First-principles data

formula, symmetry, functional, remark, energy of mixing from Ru2IrCo2 and Ru2CuCo2 in the R3m structure [meV/atom]
monoclinic Ru6Cu2IrCo6, "Cm, No. 8", GAM, not the ground state; doubtful: it includes the strain energy of another functional's geometry, 27.60